* triclinic CdH₃I₃S in P1: PET-OMAD-S+D3(BJ) (machine-learned potential) frequency of the lowest Γ-point optical mode (negative values denote imaginary frequencies) 31.40 cm⁻¹
* Sc5Bi4Te in I4/m: PET-MAD-S 1.6 (machine-learned potential) frequency of the lowest Γ-point optical mode (negative values denote imaginary frequencies) 38.90 cm⁻¹
* Na2Li2PbSb2 in R-3m: PET-MAD-S 1.6+D3(BJ) (machine-learned potential) frequency of the lowest Γ-point optical mode (negative values denote imaginary frequencies) 41.39 cm⁻¹
* orthorhombic Ga₂IrZr in Cmcm: PBEsol frequency of the lowest Γ-point optical mode (negative values denote imaginary frequencies) 93.02 cm⁻¹
* tetragonal Al₅Co₄Pd in P4/mmm: r²SCAN frequency of the lowest Γ-point optical mode (negative values denote imaginary frequencies) 83.36 cm⁻¹
* La2BiTe in R-3m: PBEsol frequency of the lowest Γ-point optical mode (negative values denote imaginary frequencies) 96.38 cm⁻¹
* WPd2 in Immm: PBEsol frequency of the lowest Γ-point optical mode (negative values denote imaginary frequencies) 121.9 cm⁻¹
* RbLi2BiCl6 in R-3: r²SCAN frequency of the lowest Γ-point optical mode (negative values denote imaginary frequencies) 45.60 cm⁻¹